According to HSE06, Cu$_{2}$Hg$_{2}$Be$_{3}$SiTe$_{8}$ (#5) has a calculated energy band gap of 0.7 eV.
According to HSE06+D3, Cd$_{2}$OF$_{2}$ (#164) has a calculated energy band gap of 2.4 eV.
At the r2SCAN+U+rVV10 level, α-CuV$_{2}$O$_{6}$ shows a calculated energy band gap of 1.9 eV.
At the HSE06 level, Ba$_{3}$MgTiWO$_{9}$ (#186) shows a calculated energy band gap of 4.3 eV.